Simulation summary

## low-density amorphous InGaZnO4 (5.24 g/cm³), O atom (bonded to 2 In and 1 Ga; 2.68 Å from the defect) at an O vacancy (charge 0; the missing O was bonded to 1 Ga and 3 Zn; nearest metals Ga at 1.6 Å, Zn at 1.7 Å, Zn at 2.5 Å, Zn at 2.6 Å and Zn at 3.7 Å)
LAK on r2SCAN geometries results
remark: such values missed their lab check; a learned potential made the glass
¹⁷O NMR quadrupolar coupling parameter C_Q: 5.52 MHz